First-principles data

| compound | space group | system | theory | remark | result |
|---|---|---|---|---|---|
| MnCoO4 | C2/m, no. 12 | substitutional Tc on the Mn site (Tc_Mn), 1 out of 6 | rVV10 | - | density of states within about 0.4 eV of the Fermi energy 0.505 states/eV per atom; spin polarization near the Fermi level 61.96 %; total magnetization of the cell 12 μB; largest on-site spin moment 2.511 μB |
| TiHf2NbO8 | Pmm2 | - | hybrid DFT (HSE06) | - | density of states within about 0.4 eV of the Fermi energy 0.098 states/eV per atom |
| RhPtSi | F-43m, no. 216 | substitutional Au on the Pt site (Au_Pt), 1 out of 8 | optB88-vdW | - | density of states within about 0.4 eV of the Fermi energy 0.313 states/eV per atom |
| La4Ni3O8 | I4/mmm | Pb substituting for Ni (site 2 of 2), 1 in 6 | DFT (PBEsol) | doubtful | density of states within about 0.4 eV of the Fermi energy 0.233 states/eV per atom; spin polarization near the Fermi level -8.20 %; total magnetization of the cell 1.074 μB; largest on-site spin moment 0.570 μB |
| ordered Ta0.25Nb0.75As0.25P0.75 | Cm, no. 8 | neutral antisite As on the Nb sublattice (As_Nb) (site 1 of 6), 32-atom supercell | vdW-DF3-opt1 | - | density of states within about 0.4 eV of the Fermi energy 0.369 states/eV per atom |
| Pt7Ag | Fm-3m, no. 225 | - | DFT (r2SCAN) | - | density of states within about 0.4 eV of the Fermi energy 1.118 states/eV per atom |
| Cr12GaSn2 | I4/m | - | DFT (r2SCAN) | - | density of states within about 0.4 eV of the Fermi energy 0.619 states/eV per atom; Cr4Sn–Cr4Ga mixing energy (I4/m endmembers as reference) 1.472 meV atom⁻¹ |
| ScPd14Zn | P4/mmm, no. 123 | - | hybrid DFT (HSE06) | - | density of states within about 0.4 eV of the Fermi energy 0.725 states/eV per atom; Voigt–Reuss–Hill shear modulus 37.08 GPa; Young's modulus (Voigt–Reuss–Hill average) 103.5 GPa; elastic modulus C11 242.2 GPa; elastic modulus C12 101.2 GPa; elastic modulus C13 153.9 GPa |
| Sc2Ir3Rh3B4 | P2/m, no. 10 | substitutional Fe on the Ir site (Fe_Ir) (site 1 of 2), 1 out of 6 | DFT-LDA | - | density of states within about 0.4 eV of the Fermi energy 0.443 states/eV per atom |
| Sc3P | Pnma, no. 62 | neutral vacancy on the P sublattice (V_P), 32-atom supercell | hybrid DFT (HSE06) | - | density of states within about 0.4 eV of the Fermi energy 0.603 states/eV per atom |
| SrAu2In | P63/mmc, no. 194 | - | r2SCAN+SOC | - | density of states within about 0.4 eV of the Fermi energy 0.437 states/eV per atom |
| PtPdSi | P4/nmm, no. 129 | substitutional Ga on the Si site (Ga_Si), 1 out of 8 | HSEsol | - | density of states within about 0.4 eV of the Fermi energy 0.104 states/eV per atom |